Calculated properties

r2SCAN on HSE06 geometries predicts that interstitial Ni in 4H-SiC in P63mc (4H polytype, charge +1, spin 1/2, about Cs symmetry, nucleus: C with 4 Si at 1.85 to 2.06 Å and 1 Ni at 1.90 Å, 1.9 Å from the atom with the most spin) (remark: in a test radical the isotropic part was over 25% off the all-electron value) has an isotropic ¹³C hyperfine coupling a of 27.7 MHz and an axial ¹³C hyperfine coupling b (A∥ = a + 2b) of 16.2 MHz.